{"formula": "BHF₂(a) → BHF(a) + F(a) on the Rh(100) facet", "xc": "r²SCAN+rVV10//rev-vdW-DF2", "remark": "the same calculation in rev-vdW-DF2 missed its lab check; the path may rise further; only an estimate, as no saddle converged; further bonds break past the saddle; the top lies below the separated reactants or products", "reaction barrier measured from the adsorbed reactant [eV]": -0.02, "apparent activation energy relative to the gas-phase reactant [eV]": -0.16}
{"formula": "the reaction SiH2I* → SiHI* + H* on Si/Ti-terminated Ti5Si3(0001)", "xc": "RPBE//rev-vdW-DF2", "remark": "the program warned about an electronic state", "reaction barrier measured from the adsorbed reactant [eV]": 0.50}
{"formula": "dissociation of adsorbed H₂O into adsorbed OH and H on Ru(101̄5) at an EtCp precoverage of 1.8 nm⁻²", "case": "1.69 nm² cell", "xc": "RPBE//rev-vdW-DF2", "reaction barrier measured from the adsorbed reactant [eV]": 0.64, "transition-state energy relative to the separately adsorbed products [eV]": 1.46}
{"formula": "the reaction Al(C2H5)F* → AlF* + C2H5* on Al/Ru-terminated RuAl(110)", "xc": "rev-vdW-DF2", "remark": "this method missed its lab check", "reaction barrier measured from the adsorbed reactant [eV]": 0.11}
{"formula": "reaction Ir(CH2CHCHCH2)(Cp)* → Ir(Cp)* + CH2CHCHCH2* on Ir(111) precovered with 1.9 (Cp) per nm²", "case": "1.61 nm² cell", "xc": "RPBE//rev-vdW-DF2", "remark": "the layer has a lower arrangement that the search missed; DFT didn't follow the whole path; the reactant is unbound in this method, so this means little", "reaction barrier measured from the adsorbed reactant [eV]": 2.09}
{"formula": "the reaction SiH2I2* → SiHI2* + H* on Co/Si-terminated CoSi(100) precovered with 13.7 Si per nm²", "case": "1.17 nm² cell", "xc": "RPBE//rev-vdW-DF2", "remark": "the reactant is unbound in this method, so this means little", "reaction barrier measured from the adsorbed reactant [eV]": 0.42}
{"formula": "CHNH* → HCN* + H* on Al/Cu-terminated θ-CuAl₂(101)", "xc": "r²SCAN+rVV10//rev-vdW-DF2", "remark": "the same calculation in rev-vdW-DF2 missed its lab check", "reaction barrier measured from the adsorbed reactant [eV]": 1.39}
{"formula": "reaction Zr(cyclo[CCHCHCHCH])(CH3)2(Cp)* → Zr(CH3)2(Cp)* + cyclo[CCHCHCHCH]* on Si-terminated ZrSi2(021) (axes c < a < b)", "xc": "RPBE//rev-vdW-DF2", "remark": "the path may rise further; only an estimate, as no saddle converged", "reaction barrier measured from the adsorbed reactant [eV]": 1.29}
{"formula": "Hf(NH₂)F₄* → Hf(HF)(NH)F₃* on Hf/N-terminated HfN(100)", "xc": "optB88-vdW//rev-vdW-DF2", "remark": "the same calculation in rev-vdW-DF2 missed its lab check", "reaction barrier measured from the adsorbed reactant [eV]": 2.50}
{"formula": "the reaction [CH3][N]1[SiH]2[N]([CH3])[C]12[CH3]* → [CH3][N]1[Si]2[N]([CH3])[C]12[CH3]* + H* on Ni/Si-terminated NiSi(010) (axes b < a < c)", "xc": "RPBE//rev-vdW-DF2", "remark": "a pose with a barely broken bond is lower; it probably has a faster way to split; the top lies below the separated reactants or products", "reaction barrier measured from the adsorbed reactant [eV]": -0.15}
{"formula": "the reaction SiH3Cl* → SiH3* + Cl* on Ru/Si-terminated CsCl-type RuSi(110) precovered with 6.2 CO per nm²", "case": "0.97 nm² cell", "xc": "rev-vdW-DF2", "remark": "this method missed its lab check on clean surfaces' barriers; it may split as it lands", "reaction barrier measured from the adsorbed reactant [eV]": 0.80}
{"formula": "surface reaction Ti(CH₃)Cl₃* → Ti(CH₂)Cl₃* + H* on the silicon-terminated (111) face of C54-phase TiSi₂ at an initial N(CH₃)₂ coverage of 3.7 per nm²", "case": "1.36 nm² cell", "xc": "RPBE//rev-vdW-DF2", "remark": "the barrier may be far too high, as the path may not begin at the reactant's lowest pose", "reaction barrier measured from the adsorbed reactant [eV]": 2.74, "apparent activation energy relative to the gas-phase reactant [eV]": 2.80}